- PtTe₂ (P3̄m1), -0.5% uniaxial strain parallel to [112̄0]: LDA density of states N(E) averaged over approximately E_F ± 0.2 eV 0.429 states/eV per atom, average Fermi velocity 6.024 10⁵ m/s, energy difference ΔE with respect to the unstrained lattice 0.221 meV/atom, applied uniaxial stress (σ > 0 for tension) -0.503 GPa